Calculated properties

Crystal, Symmetry, Case, Method, Remark, Result
monoclinic (P21/c) ZrO2 with Sc on 12.5% of cation sites and F on 6.25% of anion sites, -, "relaxed lattice parameters and positions (zero stress), one Zr28Sc4O60F4 SQS, no configurational averaging", r2SCAN, not checked against measurements, average high-frequency dielectric constant ε∞ 4.67
gas-phase ion-pair dissociation e⁻ + GaHFCl → GaFCl⁺ + H⁻ + e⁻, -, -, B2GP-PLYP-D3(BJ)//ωB97X-D3(BJ), not checked against measurements, thermochemical threshold Eth(0 K) 11.36 eV
anatase TiO2 with 2 Y for Ti and 1 O vacancy in 12 formula units, -, "lowest arrangement found, stress-free, space group P1", HSE06 on r2SCAN+rVV10 geometries, not checked against measurements, calculated E_gap 4.27 eV
Al interstitial in a-LaAlO3, -, Fermi level in the centre of the gap, r2SCAN+rVV10 on r2SCAN geometries, not checked against measurements; a learned potential made the glass, most stable charge state 3 e
clean Ru(0001) surface, -, "surface Ru atom (bonded to H and 9 Ru; level with the adsorbate-free surface's top heavy atom; one of 4 alike) beside reacted H2S (split into S (on Ru) and 2 × H (on Ru)), θ = 0.99 nm⁻²", r2SCAN on r2SCAN+rVV10 geometries, other products may be lower, "Q_Bader of Ru (ground state) 0.02 e; final-state partial charge on Ru from Bader analysis, including the charge of the core hole -0.26 e"
aqueous Si–Si bond cleavage in Si(SiH3)F2-SiH3 (a cluster model of silicon) by H2O with the assistance of HF, -, "3 additional explicit waters, etchant concentration 1 mol/L, associative mechanism, alternative to the lowest-energy path located", ωB97M-V/C-PCM//B3LYP-D4, this method missed its lab check, "overall free-energy barrier ΔG‡ (25 °C, largest climb from the reactants or any earlier minimum) 115.3 kJ mol⁻¹"
gaseous TaF5(NH3)⁻, -, "doublet, anion of: amminepentafluorotantalum", ωB97X-D3(BJ), -, Hirshfeld charge on Ta 0.51 e; lowest F Hirshfeld atomic charge -0.38 e; Hirshfeld charge of the most positive fluorine atom -0.31 e; Hirshfeld charge of the ammine ligand 0.21 e; Ta Hirshfeld spin population 0.79; minimum Hirshfeld atomic spin population ρs(F) 0.00
reaction Ir(CO)(PH3)(g) + e⁻ → Ir(CO)⁺(g) + PH3(g) + 2e⁻, -, -, B2GP-PLYP-D3(BJ)//ωB97X-D3(BJ), not checked against measurements, thermochemical threshold Eth(0 K) 10.66 eV
gaseous CoH2(CO)3, -, -, ωB97X-D3(BJ), "a species has a lower, rearranged form", electric dipole moment 0.01 D
α-cristobalite SiO2(101) surface with 4.9 single silanol groups per nm², -, "band of the Si-O stretch of OH bonded to Si (mixed with the bend of OH bonded to Si; motion of the slab's own bonds; 2 modes per cell) at the reacting site before the step Mo(CO)6 → Mo(CO)5* + CO, cell area 1.6 nm²", rev-vdW-DF2, -, average bond length for the stretching mode 1.645 Å
ordered Hf0.5Zr0.5O2, Pc, "complex of zirconium-site aluminum and an oxygen vacancy, polar orthorhombic phase, Hf and Zr in alternate (001) planes, charge +2, spin 1/2, on the O site with 2 Hf and 2 Zr at a mean 2.19 Å, about C1 symmetry, nucleus: O with 1 Al at 1.98 Å, 1 Zr at 2.04 Å and 1 Hf at 2.14 Å, 2.41 Å from the atom with the most spin", r2SCAN on HSE06 geometries, -, ¹⁷O quadrupolar coupling constant CQ -2.11 MHz; Voronoi spin population of the atom 0.176 electrons
D1a WNi4, -, -, r2SCAN + Boltzmann transport with electron-phonon scattering, this method missed its lab check, "electron-phonon resistivity at 295 K along [100] 32.5 uOhm cm; ρc(295 K), phonon-limited 18.4 uOhm cm; electron-phonon resistivity ρe-ph at 295 K (inverse of the orientationally averaged conductivity) 25.9 uOhm cm; λ_mfp at 295 K, from ρλ/ρe-ph 4.65 nm"